W2MoS4Te2, neutral S vacancy (site 4 of 4) in a sheet, 27-atom cell, from the pure elements
functional: DFT (PBEsol)
energy of formation: 3.42 eV

LaCu2GeSi (I4mm), neutral Si vacancy, 25-atom cell, from the pure elements
functional: r2SCAN+SOC
remark: doubtful: it includes the strain energy of another functional's geometry
energy of formation: 2.33 eV